Calculated properties

We ran r2SCAN+rVV10//rev-vdW-DF2 on the reaction SiH2N(C(CH3)(NCH3))(CH3)* → SiHN(C(CH3)(NCH3))(CH3)* + H* on Ni/Si-terminated NiSi(010) (axes b < a < c) (remark: not checked against measurements) and found that its reaction energy at infinite separation of the adsorbed species is -0.36 eV.

When a bilayer of BiTeI (I-Bi-Te from the bottom) on BiTeI (Te-Bi-I from the bottom) in AbC AbC stacking (stacking listed bottom to top, anions in uppercase) is calculated with rev-vdW-DF2 (remark: not checked against measurements), the VBM relative to the vacuum level above is -5.705 eV and the E_CBM w.r.t. the vacuum above the top surface is -4.288 eV.

When an O atom (bonded to 1 In and 3 Zn; 3.02 Å from the defect) at two interstitial H from a split H2 (charge 0; as one H on metal and a hydroxyl; the metals nearest to either H are Zn at 1.7 Å, Zn at 1.8 Å, In at 2.7 Å, Zn at 2.7 Å and Zn at 2.7 Å) in amorphous indium gallium zinc oxide with an atomic ratio of In:Ga:Zn = 5:1:6 is calculated with r2SCAN meta-GGA (remark: not checked against measurements; a learned potential made the glass; with the core hole its sign may differ), the initial-state contribution to the O 1s binding energy shift from the average over O atoms in the defect-free film is 0.35 eV and the initial-state contribution to the O 1s binding energy shift, referenced to the same atom with no defect present is 0.13 eV.

When Al(hfac)(CH3)2 adsorbed on Al/Cu-terminated θ-CuAl2(101) (hfac: hexafluoroacetylacetonate) is calculated with r2SCAN+rVV10//rev-vdW-DF2 (remark: the same calculation in rev-vdW-DF2 missed its lab check; some starts fell apart, so it may be short-lived), the ΔE_ads (negative for stable adsorption) is -2.02 eV and the reaction energy of formation from solid aluminum and the gases CH4, H2O, HF and H2 is 7.94 eV.

When gaseous Ru(CO)2(N2) (name: dicarbonyl(dinitrogen)ruthenium) is calculated with binary-encounter-Bethe (BEB) theory on G0W0 levels//ωB97X-D3(BJ) (remark: not checked against measurements), the total electron ionization cross section at 8 eV is 0.188 Å², the total electron ionization cross section at 10 eV is 1.06 Å², the total electron ionization cross section at 12 eV is 2.13 Å², the total electron ionization cross section at 15 eV is 3.49 Å², the total electron ionization cross section at 20 eV is 6.42 Å² and the total electron ionization cross section at 30 eV is 11.0 Å².

We ran r2SCAN+rVV10//rev-vdW-DF2 on the elementary step TiBr4* → TiBr3* + Br* on Al3Ti(110) (Al termination) with CH3 pre-adsorbed at 7.1 per nm² (in-plane cell area 1.4 nm²) (remark: the same calculation in rev-vdW-DF2 missed its lab check on clean surfaces' barriers; the layer has a lower arrangement that the search missed; the search may have missed a lower arrangement of the layer; the layer is metastable; getting through the layer probably has a higher barrier; it binds differently on the clean surface; the clean surface's value is doubtful) and found that its ETS(covered) − ETS(clean), both relative to the gas phase is 2.79 eV.

We ran optB88-vdW//rev-vdW-DF2 on the surface step TaI5* + H* → TaI4* + HI* on the Al-terminated Al3Ta(110) surface carrying 17.2 preadsorbed H per nm² (in-plane cell area 1.4 nm²) (remark: the same calculation in rev-vdW-DF2 missed its lab check on clean surfaces' barriers; the surface itself rearranges; it may split as it lands; the barrier may be too high, as the path starts above the reactants' lowest state; the layer rearranges into a higher form than its reference, and a lower one may exist; the search may have missed a lower arrangement of the layer; may include a further rebuilding of the surface; the path's real top is probably higher; only an estimate, as no saddle converged) and found that its ΔE‡ from the separately adsorbed reactants is 3.25 eV.

When a single Bi adatom at a close-packed step of Rh(100) is calculated with r2SCAN+rVV10 (remark: this method missed its lab check on metal adatoms; the program warned about an electronic state; the slab's magnetism may be an artefact), the adsorption energy of the adatom attached to the step from the lower terrace, free-atom reference (negative = bound) is -5.285 eV.